Formula  Space group  Theory  Remark  Energy of formation [eV per atom]
Ca3AlN3  P4/mmm  rSCAN  doubtful: it includes the strain energy of another functional's geometry  -0.97